Mg3BN3 in P4/mmm (+1.6% biaxial strain in the (001) plane) was studied in DFT-HSE06, where its calculated E_gap equals 1.19 eV.
ScYTl2Te3S in Pm, #6 was studied in TPSS (remark: doubtful: it includes the strain energy of another functional's geometry), where its E_form equals -1.14 eV atom⁻¹.
Within DFT-PBEsol, the Nb-Au compound NbAu5 in Cmmm, #65 is found to have a minimum optical phonon frequency ω_min at the Γ point (imaginary modes negative) of 62.58 cm^-1.
Within DFT-HSE06, Ga2Al2Te5Se in P1, #1 is found to have an average volume per atom of 31.6 Å³/atom.
Within DFT-r2SCAN, Tl3InP2As2 in C2 is found to have an average volume per atom of 28.6 Å³/atom.
Within DFT-PBEsol, Cd7SeTe6 in R3m is found to have an average electron effective mass of 0.05 m0.
BaSr3Hg4In4 in Pm was studied in PET-OMat-S (machine-learned potential) (remark: without LO-TO splitting), where its ω_max(Γ) equals 125 cm^-1.
the copper bismuth sulfide Cu3BiS4 in I-42m, #121 (cell parameters taken from Cu3SbS4) was studied in DFT-HSE06, where its calculated E_gap equals 0.00 eV.
Within AFQMC, the lead calcium sulfide PbCaS2 in R-3m, #166 is found to have a cohesive energy E_c of 4.324 eV atom⁻¹.
Within DFT-r2SCAN, ordered RuAl0.75In2.25 in P1, #1 is found to have an average volume per atom of 21.0 Å³/atom.
Within DFT-r2SCAN, B7NSb6 in I-4m2, #119 is found to have an E_form of 0.53 eV atom⁻¹.
Within WC, zinc-blende BeSe ([001], [110] shear strain component = +1.5%) is found to have a calculated min. direct gap of 4.027 eV. In experiments on unstrained BeSe (zincblende, F-43m), the smallest direct gap is 5.5 eV (direct gap at zone centre).
Within DFT-PBEsol, BeCu2GeSe4 in I-42m, #121 is found to have an average volume per atom of 20.0 Å³/atom.
the strontium lead telluride SrPb5Te6 in C2/m, #12 (at 3 GPa) was studied in DFT-r2SCAN, where its minimum optical phonon frequency ω_min at the Γ point (imaginary modes negative) equals 37.13 cm^-1, its relative permittivity ε_r (electronic contribution, averaged over directions) equals 17.86 and its n_∞ (orientational average) equals 4.226.
MoPt2-type VPt2 in Immm, #71 was studied in DFT-HSE06, where its density of states within about 0.2 eV of the Fermi energy equals 0.483 states/eV per atom and its mean carrier speed at the Fermi energy equals 6.627 10⁵ m/s.
the La-Pt-Au compound La2PtAu in P4/mmm, #123 was studied in PET-OMat-S (machine-learned potential), where its elastic modulus C44 equals 10.78 GPa, its ν_VRH equals 0.401, its polycrystalline P-wave velocity equals 2.938 km s⁻¹, its aggregate shear-wave velocity V_S equals 1.193 km s⁻¹ and its Θ_D (elastic) equals 136.0 K.
Within DFT-PBEsol, the rubidium lithium cadmium oxide RbLiCdO2 in C2/m, #12 is found to have an average electron effective mass of 0.33 m0.
B3As2Sb in P3m1 (-0.75% biaxial strain in the (10-10) plane) was studied in GW (G0W0@r2SCAN), where its calculated E_gap equals 1.27 eV.
Within DFT-PBEsol, the bismuth chromium fluoride BiCrF6 in R-3, #148 (remark: without LO-TO splitting) is found to have an ω_max(Γ) of 569 cm^-1.
the cadmium magnesium zinc telluride Cd2MgZn3Te6 in P1, #1 was studied in DFT-r2SCAN, where its average volume per atom equals 31.5 Å³/atom.
Mg3CdHg2Se6 in C2/m was studied in DSH, where its calculated min. direct gap equals 2.546 eV.
Within DFT-PBEsol, the lanthanum manganese zinc nitride La6MnZnN2 in I4/mmm, #139 (biaxially strained by +2.4% in the (110) plane) is found to have a lattice strain perpendicular to the (110) planes of -1.920 %.
Within DFT-r2SCAN, w-BN (uniaxial strain ε = +1.2% along [1-100]) is found to have a strain energy of 2.319 meV per atom and a uniaxial tensile stress (negative in compression) of 11.05 GPa.
Within HSE06+D3(BJ), Sn2TeSe6 in P-31m, #162 is found to have a calculated E_gap of 0.43 eV.
the Ba-Sr-Mg-Ag compound BaSrMg4Ag6 in P6/mmm, #191 (biaxially strained by +1.5% in the (10-10) plane) was studied in DFT-PBEsol (remark: doubtful), where its strain energy equals 3.161 meV per atom.
Within MACE-MPA-0 (machine-learned potential), Ga3AlAsSb3 in Cm, #8 is found to have a shear modulus (VRH average) of 26.51 GPa, an E_Hill of 67.77 GPa, a ν_VRH of 0.278, an estimated Vickers hardness (empirical correlation) of 4.003 GPa, a polycrystalline P-wave velocity of 4.164 km s⁻¹ and an aggregate shear-wave velocity V_S of 2.308 km s⁻¹.
Within DFT-HSE06, CaMnC2O6 in R-3 is found to have a length of lattice vector a of 4.887 Å, a lattice parameter c of 16.45 Å, a ρ_calc of 3.149 g/cm3, a mean nearest-neighbour distance of 1.482 Å and an average nearest-neighbor distance around C (CN = 3) of 1.280 Å. In experiments on CaMnC2O6 (R-3), a = 4.88, c = 16.36 Å (kutnahorite) and the density is 3.12 g/cm³ (kutnohorite).
the ruthenium copper nickel phosphide Ru4Cu3NiP4 in P-43m, #215 was studied in DFT-r2SCAN, where its ρ_calc equals 8.142 g/cm3, its mean nearest-neighbour distance equals 2.330 Å, its length of lattice vector a equals 5.413 Å and its average distance from the Cu site to its 4 nearest neighbors equals 2.358 Å.
TiMo2CN2 in P3m1, #156 was studied in mBEEF, where its magnetic moment equals 0.09 μB per atom.
Within DFT-PBEsol, the Zr-Ag-Au-In compound Zr8AgAuIn2 in C2/m, #12 (biaxially strained by +3% in the (001) plane, cell otherwise fixed) (remark: doubtful) is found to have a strain energy of 24.16 meV per atom.
ZnAl2O4 spinel in Fd-3m, #227 was studied in DFT-HSE06, where its calculated min. direct gap equals 5.981 eV.
the titanium platinum silicide TiPtSi in F-43m, #216 (at 6 GPa) was studied in PBEsol+DMFT, where its maximum long-time d-shell magnetic moment in the paramagnetic phase equals 0.000 μ_B and its max. d-shell μ_inst equals 1.575 μ_B.